DFT results

formula & symmetry & case & method & calculated smallest direct gap [eV] \\
\hline
ZnMg2O3 & #164 & +1.5% equibiaxial strain in (0001), other strain components zero & LDA & 3.043 \\
Na2MgSe2 & Ibam & - & PBEsol+D3(BJ) & 2.262 \\